| formula | space group | system | theory | remark | surface energy [J m-2] |
|---|---|---|---|---|---|
| InLuF6 | No. 148 | (01-15) surface plane | r²SCAN | - | 0.78 |
| CaFe3Ti4O12 | Im-3 | (111) surface | r²SCAN | may be polar | 1.33 |
| BiNi11Zr36N12 | No. 25 | (010) surface plane, non-spin-polarized | r²SCAN | - | 2.03 |
| CdNi4Zr | No. 216 | (111) surface plane, non-spin-polarized | r²SCAN | - | 2.03 |